First-principles data

We ran r2SCAN+rVV10 with HSE06 band edges on As$_{2}$Te$_{3}$(001) with a Mg$_{2}$Si(111) overlayer and found that its barrier height for holes going from Mg$_{2}$Si to As$_{2}$Te$_{3}$ is 0.17 eV and its barrier height for electrons going from As$_{2}$Te$_{3}$ to Mg$_{2}$Si is 0.04 eV.

We ran r2SCAN+rVV10 with HSE06 band edges on R-3m RbSmO2(0001) on Cmcm BaPdS2(110) (remark: 4f levels left out) and found that its barrier height for holes going from RbSmO$_{2}$ to BaPdS$_{2}$ is 0.23 eV and its barrier height for electrons going from BaPdS$_{2}$ to RbSmO$_{2}$ is 3.92 eV.

When SnSe(010) [Cmcm] with a LaOS(201) overlayer is calculated with r2SCAN+rVV10 with HSE06 band edges, the barrier height for holes going from LaOS to SnSe is -1.02 eV and the barrier height for electrons going from SnSe to LaOS is 1.00 eV.

We ran r2SCAN+rVV10 with HSE06 band edges on HfSiO$_{4}$(100) with a PbS(110) overlayer and found that its barrier height for holes going from PbS to HfSiO$_{4}$ is 3.61 eV.

When CuAlTe$_{2}$(110) with a CuGaTe$_{2}$(110) overlayer is calculated with HSE06 hybrid DFT, the barrier height for holes going from CuGaTe$_{2}$ to CuAlTe$_{2}$ is 0.24 eV.

We ran r2SCAN+rVV10 with HSE06 band edges on InP(111)B with a Fe$_{2}$O$_{3}$(0001) overlayer and found that its barrier height for holes going from Fe$_{2}$O$_{3}$ to InP is -1.23 eV and its barrier height for electrons going from InP to Fe$_{2}$O$_{3}$ is 0.83 eV.

We ran r2SCAN+rVV10 with HSE06 band edges on Ca$_{4}$P$_{2}$O(001) with a Ba$_{2}$PbO$_{4}$(001) overlayer and found that its barrier height for holes going from Ba$_{2}$PbO$_{4}$ to Ca$_{4}$P$_{2}$O is -2.27 eV and its barrier height for electrons going from Ca$_{4}$P$_{2}$O to Ba$_{2}$PbO$_{4}$ is -1.90 eV.

We ran r2SCAN+rVV10 with HSE06 band edges on BaAl$_{2}$O$_{4}$(0001) with a hexagonal BN(0001) overlayer and found that its barrier height for holes going from BN to BaAl$_{2}$O$_{4}$ is -0.11 eV and its barrier height for electrons going from BaAl$_{2}$O$_{4}$ to BN is -0.23 eV.

When Si$_{3}$Ge(112) [diamond structure (110)] with a LaGaO$_{3}$(001) overlayer is calculated with r2SCAN+rVV10 with HSE06 band edges, the barrier height for holes going from LaGaO$_{3}$ to Si$_{3}$Ge is -4.41 eV and the barrier height for electrons going from Si$_{3}$Ge to LaGaO$_{3}$ is 0.27 eV.

We ran r2SCAN+rVV10 on F-43m CuBr(110) on Fd-3m Si(110) (remark: not checked against measurements) and found that its barrier height for holes going from CuBr to Si is -0.03 eV and its barrier height for electrons going from Si to CuBr is 0.09 eV.

When Mg$_{2}$Si(111) with an InGa$_{3}$N$_{4}$(010) [wurtzite (11-20)] overlayer is calculated with r2SCAN+rVV10 with HSE06 band edges, the barrier height for holes going from InGa$_{3}$N$_{4}$ to Mg$_{2}$Si is -1.64 eV and the barrier height for electrons going from Mg$_{2}$Si to InGa$_{3}$N$_{4}$ is 0.01 eV.

When HgCdTe$_{2}$(100) [zincblende (110)] with a ScAlN$_{2}$(100) [wurtzite (11-20)] overlayer is calculated with r2SCAN+rVV10 with HSE06 band edges, the barrier height for holes going from ScAlN$_{2}$ to HgCdTe$_{2}$ is -0.65 eV and the barrier height for electrons going from HgCdTe$_{2}$ to ScAlN$_{2}$ is 3.12 eV.